DFT results

Task: estimate the r²SCAN result for Al5RhTe3O18 in Cmm2.
Answer: magnetic moment per atom 0.00 μB per atom

Task: estimate the r²SCAN result for Os<sub>15</sub>PtSi<sub>16</sub> in R3, rhombohedral.
Answer: magnetic moment per atom 0.00 μB per atom

Q: What does r²SCAN give for Fe<sub>2</sub>PtSe<sub>9</sub> in P2<sub>1</sub>, monoclinic?
A: The magnetic moment per atom is 0.00 μB per atom.

Q: What does PBEsol give for Li<sub>2</sub>Ca<sub>6</sub>Sc<sub>4</sub>O<sub>11</sub> in R-3m, rhombohedral?
A: The magnetic moment per atom is 0.00 μB per atom.